## (001) Ta4NiAl surface in No. 124, ISPIN = 1
r²SCAN results
specific surface energy: 2.86 J/m²

## (010) TaNbO2N2 surface in No. 12
r²SCAN results
specific surface energy: 1.05 J/m²

## (331) fcc Pr surface
r2SCAN+rVV10 results
specific surface energy: 1.04 J/m²

## (310) Sr3Ta4O12 surface in No. 204
r²SCAN results
specific surface energy: 1.28 J/m²

## (20-23) La2NiP2 surface in No. 194, ISPIN = 1
GGA-PBEsol results
specific surface energy: 1.20 J/m²

## (100) Hf3SiO8 surface in No. 121
r²SCAN results
specific surface energy: 1.53 J/m²

## (310) Ag2CdSiS4 surface in No. 33
r²SCAN results
remark: perhaps lowered by a distortion
specific surface energy: 0.34 J/m²

## (110) Pb2IClF2 surface in No. 99
r2SCAN+rVV10 results
specific surface energy: 0.43 J/m²

## (10-13) hexagonal NbSi2 surface
r²SCAN results
specific surface energy: 2.28 J/m²

## (10-14) NiGeO3 surface in No. 148
r²SCAN results
specific surface energy: 1.32 J/m²

## (010) LaGaTe2 surface in No. 63
r2SCAN+rVV10 results
specific surface energy: 0.49 J/m²

## SrPdAu4 in P-6m2, (0001) surface
r²SCAN results
specific surface energy: 1.08 J/m²